| compound | symmetry | system | functional | mean atomic volume [Å³ per atom] |
|---|---|---|---|---|
| ScGe2TaO6 | No. 225 | at 12 GPa | DFT-PBE | 12.2 |
| Cs2AgYCl6 | No. 225 | - | SevenNet-l3i5 (machine-learned potential) | 32.0 |
| Fe8CoNi3 | No. 164 | - | EAM (force field) | 11.4 |
| Zn5STe4 | No. 160 | - | Stillinger-Weber (force field) | 26.5 |